reaction 5/3 AlH3(N(CH3)3)(g) + MoCl5(g) → Mo(s) + 5/3 AlCl3(g) + 5/3 N(CH3)3(g) + 5/2 H2(g)
functional: optB88-vdW//rev-vdW-DF2
remark: this method missed its lab check, putting depositions too far uphill
reaction energy (electronic): -4.07 eV
free energy change of the reaction at 200 °C, 1 bar of each gas: -6.05 eV
free energy change of the reaction at 300 °C, 1 bar of each gas: -6.43 eV
free energy change of the reaction at 400 °C, 1 bar of each gas: -6.81 eV

reaction RuO4(g) + 1/3 (CH3)3CNH2(g) → Ru(s) + 4/3 CO2(g) + 1/3 NH3(g) + 4/3 H2O(g)
functional: RPBE//rev-vdW-DF2
remark: this method missed its lab check, putting depositions too far uphill
reaction energy (electronic): -4.40 eV
free energy change of the reaction at 200 °C, 1 bar of each gas: -5.57 eV
free energy change of the reaction at 300 °C, 1 bar of each gas: -5.82 eV
free energy change of the reaction at 400 °C, 1 bar of each gas: -6.06 eV

reaction 3/2 RhSi(s) + SiH2Cl2(g) → 1/2 Rh3Si4(s) + 1/2 SiCl4(g) + H2(g)
functional: RPBE//rev-vdW-DF2
remark: not checked against measurements
reaction energy (electronic): 0.02 eV
free energy change of the reaction at 200 °C, 1 bar of each gas: -0.16 eV
free energy change of the reaction at 300 °C, 1 bar of each gas: -0.19 eV
free energy change of the reaction at 400 °C, 1 bar of each gas: -0.23 eV

reaction CoH(PF3)4(g) + AlI3(g) → CoAl(s) + 4 PF3(g) + 1/2 H2(g) + 3/2 I2(g)
functional: RPBE//rev-vdW-DF2
remark: this method missed its lab check, putting depositions too far uphill
reaction energy (electronic): 3.10 eV
free energy change of the reaction at 200 °C, 1 bar of each gas: 0.02 eV
free energy change of the reaction at 300 °C, 1 bar of each gas: -0.56 eV
free energy change of the reaction at 400 °C, 1 bar of each gas: -1.13 eV

reaction 3 [AlH(CH3)2]2(g) + 1/2 [ScCl3]2(g) → Al3Sc(s) + 3 Al(CH3)2Cl(g) + 6 CH4(g)
functional: rev-vdW-DF2
remark: this method missed its lab check, putting depositions too far uphill
reaction energy (electronic): -2.27 eV
free energy change of the reaction at 200 °C, 1 bar of each gas: -5.01 eV
free energy change of the reaction at 300 °C, 1 bar of each gas: -5.64 eV
free energy change of the reaction at 400 °C, 1 bar of each gas: -6.24 eV

reaction Ta((CH3)3CN)(N(CH3)2)3(g) + 3 SiH2Cl2(g) → TaSi2(s) + CH3C(CH2)CH3(g) + 2 CH3NCH2(g) + SiCl2(g) + 2 HCN(g) + 9/2 H2(g) + 4 HCl(g)
functional: r2SCAN+rVV10//rev-vdW-DF2
remark: this method missed its lab check, putting depositions too far uphill
reaction energy (electronic): 12.25 eV
free energy change of the reaction at 200 °C, 1 bar of each gas: 4.08 eV
free energy change of the reaction at 300 °C, 1 bar of each gas: 2.64 eV
free energy change of the reaction at 400 °C, 1 bar of each gas: 1.19 eV

reaction Ir(C2H4)2Cp(g) + 41/4 O2(g) → Ir(s) + 9 CO2(g) + 4 H2(g) + 5/2 H2O(g)
functional: rev-vdW-DF2
remark: this method missed its lab check, putting depositions too far uphill
reaction energy (electronic): -42.66 eV
free energy change of the reaction at 200 °C, 1 bar of each gas: -45.27 eV
free energy change of the reaction at 300 °C, 1 bar of each gas: -45.73 eV
free energy change of the reaction at 400 °C, 1 bar of each gas: -46.21 eV

the reaction Rh(C2H4)2(acac)(g) + 47/2 H2O2(g) → Rh(s) + 9 CO2(g) + 31 H2O(g), acac: acetylacetonate
functional: optB88-vdW//rev-vdW-DF2
remark: this method missed its lab check, putting depositions too far uphill
reaction energy (electronic): -72.78 eV
free energy change of the reaction at 200 °C, 1 bar of each gas: -83.28 eV
free energy change of the reaction at 300 °C, 1 bar of each gas: -85.35 eV
free energy change of the reaction at 400 °C, 1 bar of each gas: -87.36 eV

the reaction Ti(CH3)2Cp2(g) + 7 AlH3(N(CH3)3)(g) → Al3Ti(s) + 2 AlCp(g) + 2 AlH2(CH3)(g) + 7 N(CH3)3(g) + 17/2 H2(g)
functional: rev-vdW-DF2
remark: this method missed its lab check, putting depositions too far uphill
reaction energy (electronic): 3.68 eV
free energy change of the reaction at 200 °C, 1 bar of each gas: -4.22 eV
free energy change of the reaction at 300 °C, 1 bar of each gas: -5.72 eV
free energy change of the reaction at 400 °C, 1 bar of each gas: -7.23 eV

reaction 8 Al(CH3CH(CH2)CH3)3(g) + Ta(CH3)3Cl2(g) → Al3Ta(s) + 3 Al(CH3CH(CH2)CH3)2(CH3)(g) + 2 Al(CH3CH(CH2)CH3)2Cl(g) + 14 CH3C(CH2)CH3(g) + 7 H2(g)
functional: r2SCAN+rVV10//rev-vdW-DF2
remark: this method missed its lab check, putting depositions too far uphill
reaction energy (electronic): 8.42 eV
free energy change of the reaction at 200 °C, 1 bar of each gas: -5.80 eV
free energy change of the reaction at 300 °C, 1 bar of each gas: -8.33 eV
free energy change of the reaction at 400 °C, 1 bar of each gas: -10.88 eV

reaction Pt(PF3)4(g) + SiH3N(CH3)2(g) → PtSi(s) + HN(CH3)2(g) + 4 PF3(g) + H2(g)
functional: r2SCAN+rVV10//rev-vdW-DF2
remark: this method missed its lab check, putting depositions too far uphill
reaction energy (electronic): 1.22 eV
free energy change of the reaction at 200 °C, 1 bar of each gas: -1.80 eV
free energy change of the reaction at 300 °C, 1 bar of each gas: -2.38 eV
free energy change of the reaction at 400 °C, 1 bar of each gas: -2.95 eV

the reaction Ti(C6H6)2(g) + 2 SiH3CH3(g) → TiSi2(s) + 7/3 C6H6(g) + 5 H2(g)
functional: RPBE//rev-vdW-DF2
remark: this method missed its lab check, putting depositions too far uphill
reaction energy (electronic): -0.33 eV
free energy change of the reaction at 200 °C, 1 bar of each gas: -2.93 eV
free energy change of the reaction at 300 °C, 1 bar of each gas: -3.38 eV
free energy change of the reaction at 400 °C, 1 bar of each gas: -3.84 eV

net deposition reaction MoF₆ (g) + 7⁄4 Si₂H₆ (g) -> MoSi₂ (s) + 3⁄2 SiF₄ (g) + 21⁄4 H₂ (g)
functional: RPBE//rev-vdW-DF2
remark: this method missed its lab check, putting depositions too far uphill
reaction energy (electronic): -7.42 eV
free energy change of the reaction at 200 °C, 1 bar of each gas: -9.40 eV
free energy change of the reaction at 300 °C, 1 bar of each gas: -9.77 eV
free energy change of the reaction at 400 °C, 1 bar of each gas: -10.15 eV

reaction 2 RuCl4(g) + 3 SiHCl3(g) + 7 H2(g) → Ru2Si3(s) + 17 HCl(g)
functional: rev-vdW-DF2
remark: this method missed its lab check, putting depositions too far uphill
reaction energy (electronic): -0.19 eV
free energy change of the reaction at 200 °C, 1 bar of each gas: -3.38 eV
free energy change of the reaction at 300 °C, 1 bar of each gas: -4.04 eV
free energy change of the reaction at 400 °C, 1 bar of each gas: -4.70 eV

reaction RuCp2(g) + SiCl4(g) + 7 H2(g) → RuSi(s) + 5 C2H4(g) + 4 HCl(g)
functional: optB88-vdW//rev-vdW-DF2
remark: this method missed its lab check, putting depositions too far uphill
reaction energy (electronic): 1.71 eV
free energy change of the reaction at 200 °C, 1 bar of each gas: 1.32 eV
free energy change of the reaction at 300 °C, 1 bar of each gas: 1.10 eV
free energy change of the reaction at 400 °C, 1 bar of each gas: 0.90 eV

reaction Ni(acac)2(g) + 2 SiH4(g) → NiSi2(s) + 2 CH3C(O)CHCCH2(g) + 3 H2(g) + 2 H2O(g), acac: acetylacetonate
functional: rev-vdW-DF2
remark: this method missed its lab check, putting depositions too far uphill
reaction energy (electronic): 1.96 eV
free energy change of the reaction at 200 °C, 1 bar of each gas: -1.16 eV
free energy change of the reaction at 300 °C, 1 bar of each gas: -1.77 eV
free energy change of the reaction at 400 °C, 1 bar of each gas: -2.39 eV

reaction 3 Mo(C6H6)2(g) + 1/3 Si3H8(g) → Mo3Si(s) + 6 C6H6(g) + 4/3 H2(g)
functional: RPBE//rev-vdW-DF2
remark: this method missed its lab check, putting depositions too far uphill
reaction energy (electronic): -6.88 eV
free energy change of the reaction at 200 °C, 1 bar of each gas: -9.66 eV
free energy change of the reaction at 300 °C, 1 bar of each gas: -10.23 eV
free energy change of the reaction at 400 °C, 1 bar of each gas: -10.79 eV

reaction 1/2 [CoCl2]2(g) + 6 SiH2I2(g) → CoSi2(s) + 3 SiI4(g) + SiCl2(g) + 6 H2(g)
functional: r2SCAN+rVV10//rev-vdW-DF2
remark: this method missed its lab check, putting depositions too far uphill
reaction energy (electronic): -1.58 eV
free energy change of the reaction at 200 °C, 1 bar of each gas: -2.96 eV
free energy change of the reaction at 300 °C, 1 bar of each gas: -3.20 eV
free energy change of the reaction at 400 °C, 1 bar of each gas: -3.46 eV

reaction 1/2 TiSi2(s) + SiH2Cl2(g) → 2 Si(s) + 1/2 TiCl4(g) + H2(g)
functional: optB88-vdW//rev-vdW-DF2
remark: this method missed its lab check, putting depositions too far uphill
reaction energy (electronic): -0.43 eV
free energy change of the reaction at 200 °C, 1 bar of each gas: -0.65 eV
free energy change of the reaction at 300 °C, 1 bar of each gas: -0.69 eV
free energy change of the reaction at 400 °C, 1 bar of each gas: -0.73 eV

the reaction 7 TiSi(s) + SiH3N(CH3)2(g) → 4 TiSi2(s) + 2 TiC(s) + TiN(s) + 9/2 H2(g)
functional: rev-vdW-DF2
remark: not checked against measurements
reaction energy (electronic): -2.38 eV
free energy change of the reaction at 200 °C, 1 bar of each gas: -4.92 eV
free energy change of the reaction at 300 °C, 1 bar of each gas: -5.29 eV
free energy change of the reaction at 400 °C, 1 bar of each gas: -5.67 eV

reaction Ru(Me-amd)2(CO)2(g) + 6 Al(CH3)3(g) → RuAl6(s) + 2 CH3CHNCH3(g) + CH2NH(g) + HCN(g) + 2 CO(g) + 18 CH3(g), Me-amd: N,N'-dimethylacetamidinate
functional: r2SCAN+rVV10//rev-vdW-DF2
remark: this method missed its lab check, putting depositions too far uphill
reaction energy (electronic): 32.07 eV
free energy change of the reaction at 200 °C, 1 bar of each gas: 19.11 eV
free energy change of the reaction at 300 °C, 1 bar of each gas: 16.81 eV
free energy change of the reaction at 400 °C, 1 bar of each gas: 14.54 eV

reaction Cu(acac)2(g) + 4 Al(CH3)3(g) → CuAl2(s) + 2 Al(acac)(CH3)2(g) + 8/3 CH3CCH(g) + 20/3 H2(g), acac: acetylacetonate
functional: rev-vdW-DF2
remark: this method missed its lab check, putting depositions too far uphill
reaction energy (electronic): 1.84 eV
free energy change of the reaction at 200 °C, 1 bar of each gas: -2.15 eV
free energy change of the reaction at 300 °C, 1 bar of each gas: -2.76 eV
free energy change of the reaction at 400 °C, 1 bar of each gas: -3.38 eV

reaction RhCp(CO)2(g) + 3/2 SiH2Cl2(g) → RhSi(s) + CpH(g) + 1/2 SiCl2(g) + 2 CO(g) + 2 HCl(g)
functional: r2SCAN+rVV10//rev-vdW-DF2
remark: this method missed its lab check, putting depositions too far uphill
reaction energy (electronic): 2.12 eV
free energy change of the reaction at 200 °C, 1 bar of each gas: 0.09 eV
free energy change of the reaction at 300 °C, 1 bar of each gas: -0.31 eV
free energy change of the reaction at 400 °C, 1 bar of each gas: -0.71 eV

reaction Rh(s) + Al(CH3)3(g) → RhAl(s) + 3/4 C(s) + 9/4 CH4(g)
functional: rev-vdW-DF2
remark: this method missed its lab check, putting depositions too far uphill
reaction energy (electronic): -3.41 eV
free energy change of the reaction at 200 °C, 1 bar of each gas: -3.72 eV
free energy change of the reaction at 300 °C, 1 bar of each gas: -3.79 eV
free energy change of the reaction at 400 °C, 1 bar of each gas: -3.85 eV

reaction Ti(CH3CH(CH3)O)4(g) + 1/2 [AlCl3]2(g) + 7/2 H2(g) → TiAl(s) + 4 CH3CH(CH3)OH(g) + 3 HCl(g)
functional: rev-vdW-DF2
remark: this method missed its lab check, putting depositions too far uphill
reaction energy (electronic): 7.10 eV
free energy change of the reaction at 200 °C, 1 bar of each gas: 5.68 eV
free energy change of the reaction at 300 °C, 1 bar of each gas: 5.33 eV
free energy change of the reaction at 400 °C, 1 bar of each gas: 4.99 eV

reaction 5/2 Mo(s) + CO(g) → Mo2C(s) + 1/2 MoO2(s)
functional: optB88-vdW//rev-vdW-DF2
remark: not checked against measurements
reaction energy (electronic): -3.01 eV
free energy change of the reaction at 200 °C, 1 bar of each gas: -2.11 eV
free energy change of the reaction at 300 °C, 1 bar of each gas: -1.92 eV
free energy change of the reaction at 400 °C, 1 bar of each gas: -1.74 eV

reaction Nb(CH3O)5(g) + Si2Cl6(g) + 1/2 H2(g) → NbSi2(s) + 5 HCHO(g) + 6 HCl(g)
functional: optB88-vdW//rev-vdW-DF2
remark: this method missed its lab check, putting depositions too far uphill
reaction energy (electronic): 12.59 eV
free energy change of the reaction at 200 °C, 1 bar of each gas: 5.96 eV
free energy change of the reaction at 300 °C, 1 bar of each gas: 4.79 eV
free energy change of the reaction at 400 °C, 1 bar of each gas: 3.63 eV

reaction RuSi(s) + SiH2I2(g) → 1/2 Ru2Si3(s) + 1/2 SiI4(g) + H2(g)
functional: optB88-vdW//rev-vdW-DF2
remark: not checked against measurements
reaction energy (electronic): -0.41 eV
free energy change of the reaction at 200 °C, 1 bar of each gas: -0.57 eV
free energy change of the reaction at 300 °C, 1 bar of each gas: -0.60 eV
free energy change of the reaction at 400 °C, 1 bar of each gas: -0.63 eV